Relaxed structures from a DFT study of a free-standing 0.66 nm thick (112) film of NbP (I41md); 6 atomic layers, unlike faces with the top one Nb-terminated, with 3.4 O atoms/nm² adsorbed in an ordered layer on the top face

They can include metastable forms, forms that only their symmetry keeps from distorting, and reference structures, such as a clean host or a free molecule. Many lattices were held, and may come from another functional.

A film (6 Nb, 1 O and 6 P atoms), relaxed in PBEsol:
13
Lattice="4.7377 0 0 0 6.2069 0 0 0 19.7" pbc="T T F"
P 2.463 0.865 7.33
P 1.191 3.961 7.347
Nb 0.057 1.77 7.828
Nb 3.603 4.863 7.809
P 3.603 3.107 9.546
P 0.031 6.195 9.536
Nb 2.403 0.893 9.874
Nb 1.216 3.952 9.912
P 2.424 5.337 11.614
P 1.337 2.147 11.868
Nb 0.08 6.047 12.05
Nb 3.763 3.258 12.073
O 4.633 4.494 13.296

A film (6 Nb, 1 O and 6 P atoms), relaxed in PBEsol:
13
Lattice="4.7377 0 0 0 6.2069 0 0 0 19.7" pbc="T T F"
P 1.128 4.065 7.444
P 2.423 0.943 7.492
Nb 0.027 1.853 7.932
Nb 3.539 4.938 7.904
P 4.733 0.06 9.591
P 3.55 3.173 9.635
Nb 1.167 4.033 10.012
Nb 2.385 0.939 10.068
P 2.422 5.314 11.806
P 1.138 2.261 11.931
Nb 3.532 3.137 12.056
Nb 0.049 6.159 12.264
O 4.657 5.876 13.996

A film (6 Nb, 1 O and 6 P atoms), relaxed in PBEsol:
13
Lattice="4.7377 0 0 0 6.2069 0 0 0 19.7" pbc="T T F"
P 2.373 0.99 7.438
P 1.1 4.107 7.44
Nb 4.711 1.904 7.869
Nb 3.495 5.003 7.882
P 4.703 0.134 9.578
P 3.549 3.235 9.591
Nb 2.346 1.025 10.016
Nb 1.165 4.119 10.026
P 2.393 5.43 11.871
Nb 4.73 0.023 11.959
P 1.024 2.259 11.98
Nb 3.449 3.144 12.031
O 2.031 2.582 13.284

A film (6 Nb, 1 O and 6 P atoms), relaxed in r2SCAN:
13
Lattice="4.7377 0 0 0 6.2069 0 0 0 19.7" pbc="T T F"
P 2.618 0.936 7.431
P 1.301 4.043 7.418
Nb 0.187 1.836 7.917
Nb 3.725 4.949 7.942
P 0.183 0.08 9.672
P 3.76 3.169 9.663
Nb 2.573 0.93 10.032
Nb 1.387 4.077 9.996
P 1.377 2.315 11.748
P 2.441 5.328 12.037
Nb 0.017 0.237 12.228
Nb 3.713 3.023 12.207
O 3.917 1.481 13.475
